Relaxed structures from a DFT study of these cases:
- H2 adsorbed on Cu2O(100) with 5.6 bridging OH per nm² (a model of copper's native oxide), carrying the product of Ru(cymene)(chd) → C16H21Ru* + H* (by C-H scission, and then H2O leaves to the gas, taking the surface's OH with it)
- the reaction Ru(cymene)(C6H7)* + H2 → RuH(C6H7)(cymene·H)* on Cu2O(100) with 5.6 bridging OH per nm² (a model of copper's native oxide), carrying the product of Ru(cymene)(chd) → C16H21Ru* + H* (by C-H scission, and then H2O leaves to the gas, taking the surface's OH with it)
- the reaction Ru(cymene)(C6H7)* + H2 → Ru(C6H7)(H2)* + cymene (with the co-reactant's H-H bond parted) on Cu2O(100) with 5.6 bridging OH per nm² (a model of copper's native oxide), carrying the product of Ru(cymene)(chd) → C16H21Ru* + H* (by C-H scission, and then H2O leaves to the gas, taking the surface's OH with it)

They can include metastable forms and reference structures, such as a clean host or a free molecule. Learned potentials proposed many of the starting structures, and made any amorphous part.

A slab (C16Cu64H38O39Ru), relaxed in r2SCAN+rVV10 with the first 56 atoms held:
158
Lattice="11.9648 0 0 0 11.9648 0 0 0 30" pbc="T T F"
H 2.984 0.804 6.008
H 8.967 0.816 6.012
H 5.975 3.802 6.002
H 11.955 3.81 6.005
H 2.991 6.791 6.003
H 8.97 6.787 6
H 5.982 9.79 6.003
H 11.963 9.783 6.015
O 5.976 2.989 6.521
O 11.957 2.994 6.521
O 2.989 5.976 6.522
O 8.971 5.975 6.521
O 5.98 8.975 6.521
O 11.962 8.967 6.53
O 2.984 11.954 6.526
O 8.966 11.963 6.525
Cu 1.565 0.014 7.71
Cu 4.402 0.014 7.711
Cu 7.549 0.019 7.712
Cu 10.384 0.017 7.71
Cu 1.411 3.013 7.706
Cu 4.558 3.011 7.706
Cu 7.394 3.013 7.707
Cu 10.54 3.014 7.707
Cu 1.57 6.001 7.707
Cu 4.406 5.999 7.709
Cu 7.552 5.999 7.706
Cu 10.388 6.001 7.708
Cu 1.416 8.988 7.714
Cu 4.563 8.997 7.707
Cu 7.397 8.995 7.708
Cu 10.542 8.988 7.713
O 5.975 0.001 8.656
O 2.984 2.989 8.651
O 8.967 2.991 8.653
O 5.98 5.982 8.652
O 11.962 5.983 8.652
O 2.992 8.972 8.655
O 8.968 8.971 8.656
O 11.957 11.963 8.655
Cu 2.983 1.487 9.713
Cu 5.978 1.505 9.71
Cu 8.969 1.488 9.714
Cu 11.959 1.503 9.708
Cu 2.985 4.491 9.708
Cu 5.98 4.481 9.716
Cu 8.97 4.493 9.71
Cu 11.96 4.482 9.714
Cu 2.989 7.469 9.715
Cu 5.978 7.486 9.708
Cu 8.969 7.469 9.718
Cu 11.961 7.485 9.71
Cu 2.986 10.476 9.71
Cu 5.977 10.463 9.717
Cu 8.969 10.476 9.71
Cu 11.958 10.46 9.715
O 9.005 0.001 10.793
O 6.031 2.99 10.792
O 11.935 2.993 10.781
O 2.936 5.976 10.796
O 9.088 5.976 10.797
O 0.007 8.968 10.783
O 5.851 8.97 10.774
O 2.97 11.962 10.796
Cu 4.513 2.948 11.828
Cu 1.474 2.959 11.826
Cu 4.49 5.966 11.788
Cu 7.557 5.975 11.815
Cu 7.374 8.981 11.784
Cu 10.42 8.959 11.786
Cu 7.499 0.004 11.85
Cu 7.529 3.007 11.869
Cu 10.482 3.015 11.898
Cu 1.494 6.07 11.946
Cu 10.555 6.061 11.932
Cu 1.452 8.982 11.929
Cu 4.394 8.991 11.896
Cu 1.494 11.924 11.898
Cu 10.495 11.943 11.882
Cu 4.479 11.961 11.856
O 6.018 5.971 12.823
O 8.883 8.987 12.807
O 5.994 0.006 12.908
O 2.986 2.902 12.856
O 9.004 3.036 12.981
O 2.934 9.002 13.019
O 0.01 11.883 12.979
O 0.044 6.178 13.078
Cu 11.748 10.137 13.666
Cu 0.036 1.537 13.838
Cu 6.06 1.586 13.844
Cu 6.085 4.409 13.797
Cu 0.087 4.508 13.845
Cu 3.188 4.474 13.766
Cu 3.214 7.389 13.841
Cu 8.889 7.409 13.76
Cu 6.042 7.538 13.798
Cu 6.011 10.385 13.847
Cu 8.915 10.565 13.77
Cu 3.107 1.386 13.881
Cu 9.019 1.441 13.89
Cu 9.045 4.624 13.904
Cu 3.145 10.576 13.941
Cu 11.798 7.766 14.089
O 3.423 5.896 14.915
O 0.099 3.017 14.95
O 6.094 3.017 15.02
O 8.962 6.072 15.047
O 6.01 8.941 15.017
O 8.924 11.948 15.014
O 3.21 0.029 15.128
H 4.325 5.869 15.265
H 0.927 2.985 15.448
C 11.572 9.184 15.37
H 6.934 3.012 15.495
H 9.795 6.23 15.521
H 6.829 8.946 15.529
H 4.076 0.059 15.554
H 9.72 11.865 15.556
H 9.422 8.76 15.739
H 1.703 9.527 15.825
C 10.337 9.196 16.14
H 1.658 5.774 16.168
C 0.693 9.681 16.211
H 0.39 11.807 16.205
H 11.275 4.981 16.428
H 3.184 7.642 16.637
C 0.494 10.995 16.944
C 1.066 6.108 17.012
C 11.681 5.695 17.142
Ru 11.759 7.968 17.15
H 9.023 5.369 17.46
C 10.435 9.658 17.485
H 1.387 11.247 17.52
H 3.812 5.418 17.587
C 3.079 7.47 17.714
H 5.075 6.638 17.832
C 11.224 10.898 17.84
H 10.588 11.793 17.753
C 1.65 7.02 17.928
C 4.054 6.352 18.098
H 4.43 9.094 18.111
H 9.566 9.47 18.116
C 10.881 6.145 18.222
H 2.727 9.558 18.202
C 9.472 5.669 18.407
C 3.439 8.765 18.431
H 8.847 6.447 18.85
H 11.517 10.845 18.892
C 0.851 7.488 19.01
H 9.45 4.806 19.079
C 11.469 7.057 19.134
H 4.026 6.166 19.175
H 3.471 8.629 19.515
H 1.248 8.202 19.717
H 10.857 7.468 19.928
H 11.492 9.723 21.224
H 11.772 9.437 21.85

A slab (C16Cu64H36O39Ru), relaxed in r2SCAN+rVV10 with the first 56 atoms held:
156
Lattice="11.9648 0 0 0 11.9648 0 0 0 30" pbc="T T F"
H 2.984 0.804 6.008
H 8.967 0.816 6.012
H 5.975 3.802 6.002
H 11.955 3.81 6.005
H 2.991 6.791 6.003
H 8.97 6.787 6
H 5.982 9.79 6.003
H 11.963 9.783 6.015
O 5.976 2.989 6.521
O 11.957 2.994 6.521
O 2.989 5.976 6.522
O 8.971 5.975 6.521
O 5.98 8.975 6.521
O 11.962 8.967 6.53
O 2.984 11.954 6.526
O 8.966 11.963 6.525
Cu 1.565 0.014 7.71
Cu 4.402 0.014 7.711
Cu 7.549 0.019 7.712
Cu 10.384 0.017 7.71
Cu 1.411 3.013 7.706
Cu 4.558 3.011 7.706
Cu 7.394 3.013 7.707
Cu 10.54 3.014 7.707
Cu 1.57 6.001 7.707
Cu 4.406 5.999 7.709
Cu 7.552 5.999 7.706
Cu 10.388 6.001 7.708
Cu 1.416 8.988 7.714
Cu 4.563 8.997 7.707
Cu 7.397 8.995 7.708
Cu 10.542 8.988 7.713
O 5.975 0.001 8.656
O 2.984 2.989 8.651
O 8.967 2.991 8.653
O 5.98 5.982 8.652
O 11.962 5.983 8.652
O 2.992 8.972 8.655
O 8.968 8.971 8.656
O 11.957 11.963 8.655
Cu 2.983 1.487 9.713
Cu 5.978 1.505 9.71
Cu 8.969 1.488 9.714
Cu 11.959 1.503 9.708
Cu 2.985 4.491 9.708
Cu 5.98 4.481 9.716
Cu 8.97 4.493 9.71
Cu 11.96 4.482 9.714
Cu 2.989 7.469 9.715
Cu 5.978 7.486 9.708
Cu 8.969 7.469 9.718
Cu 11.961 7.485 9.71
Cu 2.986 10.476 9.71
Cu 5.977 10.463 9.717
Cu 8.969 10.476 9.71
Cu 11.958 10.46 9.715
O 9.006 0.002 10.793
O 6.03 2.991 10.792
O 11.935 2.992 10.781
O 2.938 5.975 10.795
O 9.086 5.976 10.797
O 0.006 8.968 10.783
O 5.856 8.97 10.774
O 2.969 11.961 10.797
Cu 4.513 2.946 11.829
Cu 1.474 2.956 11.825
Cu 4.491 5.965 11.789
Cu 7.557 5.974 11.819
Cu 7.376 8.982 11.787
Cu 10.421 8.963 11.788
Cu 7.5 0.007 11.851
Cu 7.527 3.009 11.871
Cu 10.48 3.014 11.896
Cu 1.495 6.068 11.942
Cu 10.555 6.06 11.928
Cu 1.454 8.979 11.926
Cu 4.398 8.987 11.895
Cu 1.493 11.92 11.9
Cu 10.495 11.941 11.884
Cu 4.477 11.961 11.856
O 6.018 5.97 12.826
O 8.885 8.991 12.811
O 5.993 0.01 12.907
O 2.986 2.895 12.856
O 9.004 3.039 12.981
O 2.937 8.993 13.016
O 0.01 11.878 12.982
O 0.046 6.176 13.073
Cu 11.756 10.133 13.674
Cu 0.038 1.534 13.839
Cu 6.06 1.588 13.847
Cu 6.085 4.41 13.801
Cu 0.086 4.507 13.841
Cu 3.183 4.468 13.765
Cu 3.21 7.381 13.841
Cu 8.904 7.41 13.759
Cu 6.042 7.538 13.799
Cu 6.01 10.389 13.844
Cu 8.92 10.571 13.772
Cu 3.096 1.378 13.882
Cu 9.018 1.443 13.89
Cu 9.061 4.626 13.905
Cu 3.137 10.566 13.94
Cu 11.804 7.761 14.088
O 0.093 3.017 14.948
O 3.41 5.888 14.916
O 6.093 3.019 15.024
O 8.998 6.076 15.048
O 6.016 8.945 15.012
O 8.929 11.952 15.017
O 3.195 0.019 15.128
H 4.31 5.859 15.271
C 11.576 9.174 15.376
H 0.915 2.988 15.453
H 6.934 3.013 15.5
H 9.837 6.234 15.513
H 6.837 8.952 15.52
H 4.058 0.049 15.558
H 9.728 11.873 15.554
H 9.419 8.763 15.72
H 1.704 9.493 15.859
C 10.333 9.188 16.134
H 1.61 5.719 16.168
C 0.691 9.653 16.234
H 0.396 11.779 16.244
H 11.217 4.952 16.431
H 3.168 7.565 16.646
C 1.021 6.061 17.011
C 0.493 10.962 16.978
C 11.631 5.664 17.143
Ru 11.735 7.938 17.146
H 8.953 5.421 17.451
C 10.421 9.632 17.485
H 3.74 5.325 17.581
H 1.384 11.206 17.561
C 3.052 7.391 17.721
H 10.589 11.761 17.787
H 5.027 6.508 17.869
C 1.614 6.968 17.926
C 11.217 10.86 17.866
C 3.994 6.246 18.109
H 4.433 8.986 18.13
H 9.545 9.442 18.105
C 10.835 6.126 18.22
H 2.74 9.483 18.219
C 9.419 5.675 18.405
C 3.436 8.674 18.446
H 8.82 6.451 18.883
H 11.502 10.787 18.919
H 9.384 4.788 19.045
C 0.819 7.448 19.005
C 11.433 7.033 19.13
H 3.937 6.047 19.183
H 3.463 8.533 19.53
H 1.226 8.159 19.711
H 10.826 7.455 19.922

A slab (C6Cu64H24O39Ru), relaxed in r2SCAN+rVV10 with the first 56 atoms held:
134
Lattice="11.9648 0 0 0 11.9648 0 0 0 30" pbc="T T F"
H 2.984 0.804 6.008
H 8.967 0.816 6.012
H 5.975 3.802 6.002
H 11.955 3.81 6.005
H 2.991 6.791 6.003
H 8.97 6.787 6
H -0.001 9.783 6.015
H 5.982 9.79 6.003
O 5.976 2.989 6.521
O 11.957 2.994 6.521
O 2.989 5.976 6.522
O 8.971 5.975 6.521
O 5.98 8.975 6.521
O 11.962 8.967 6.53
O 2.984 11.954 6.526
O 8.966 11.963 6.525
Cu 1.565 0.014 7.71
Cu 4.402 0.014 7.711
Cu 7.549 0.019 7.712
Cu 10.384 0.017 7.71
Cu 1.411 3.013 7.706
Cu 4.558 3.011 7.706
Cu 7.394 3.013 7.707
Cu 10.54 3.014 7.707
Cu 1.57 6.001 7.706
Cu 4.406 5.999 7.708
Cu 7.552 5.999 7.706
Cu 10.388 6.001 7.708
Cu 1.416 8.988 7.714
Cu 4.563 8.997 7.706
Cu 7.397 8.995 7.708
Cu 10.542 8.988 7.713
O 5.975 0.001 8.656
O 2.984 2.988 8.651
O 8.967 2.99 8.653
O 5.98 5.982 8.652
O 11.962 5.983 8.652
O 2.992 8.972 8.655
O 8.968 8.971 8.656
O 11.957 11.963 8.655
Cu 2.983 1.487 9.714
Cu 5.978 1.505 9.71
Cu 8.969 1.488 9.714
Cu 11.958 1.503 9.708
Cu 2.985 4.491 9.708
Cu 5.98 4.481 9.716
Cu 8.97 4.493 9.71
Cu 11.96 4.482 9.714
Cu 2.989 7.469 9.715
Cu 5.978 7.486 9.708
Cu 8.969 7.469 9.718
Cu 11.961 7.485 9.71
Cu 2.986 10.476 9.71
Cu 5.977 10.464 9.717
Cu 8.969 10.476 9.71
Cu 11.958 10.46 9.715
O 2.956 0.001 10.796
O 5.955 2.99 10.79
O 11.956 2.99 10.79
O 2.908 5.975 10.79
O 8.985 5.975 10.798
O 6.039 8.969 10.774
O 11.962 8.973 10.783
O 9.027 11.96 10.796
Cu 4.472 -0.001 11.845
Cu 7.46 2.95 11.846
Cu 10.46 2.946 11.846
Cu 7.464 5.933 11.843
Cu 1.553 9.042 11.777
Cu 4.541 8.984 11.82
Cu 1.474 2.954 11.864
Cu 4.46 2.972 11.864
Cu 1.425 5.968 11.887
Cu 4.401 5.956 11.862
Cu 10.444 5.977 11.93
Cu 7.514 8.938 11.863
Cu 10.472 8.945 11.874
Cu 1.487 11.914 11.915
Cu 7.52 11.945 11.852
Cu 10.501 11.887 11.907
O 8.964 2.898 12.9
O 2.962 2.963 12.933
O 5.933 5.916 12.875
O 3.046 9.039 12.863
O 5.997 11.942 12.883
O 11.931 6.051 13.014
O 8.982 8.885 12.959
O 0.012 11.794 13.014
Cu 0.177 7.854 13.541
Cu 2.807 4.543 13.843
Cu 8.813 7.259 13.825
Cu 2.898 7.431 13.753
Cu 5.946 7.488 13.825
Cu 5.975 10.367 13.831
Cu 3.076 10.596 13.85
Cu 8.977 1.333 13.866
Cu 3.001 1.408 13.901
Cu 11.87 1.432 13.899
Cu 5.985 1.537 13.852
Cu 5.963 4.362 13.85
Cu 8.933 4.463 13.856
Cu 8.943 10.465 13.891
Cu 0.111 10.18 13.969
Cu 11.859 4.606 14.178
O 11.664 2.912 14.96
O 5.923 2.951 15.042
O 2.642 6.02 14.968
O 5.889 8.925 14.988
O 3.021 0.002 15.094
O 8.846 5.861 15.055
O 8.913 11.888 15.066
C 0.232 8.852 15.362
H 9.701 5.886 15.517
H 10.132 8.051 15.506
H 3.838 0.022 15.608
H 6.722 2.965 15.584
H 6.661 8.914 15.566
H 9.718 11.884 15.599
H 3.275 6.034 15.693
H 2.356 9.092 15.715
H 0.212 2.882 15.774
Ru 0.675 6.757 15.804
C 11.084 8.164 16.022
H 0.315 5.169 16.085
C 1.407 8.819 16.182
H 1.35 6.397 17.184
C 11.33 7.585 17.294
H 10.548 6.946 17.697
C 1.336 9.1 17.664
H 1.268 10.184 17.824
H 2.279 8.785 18.118
C 0.152 8.371 18.321
H 11.438 9.087 18.8
H 0.501 7.7 19.108
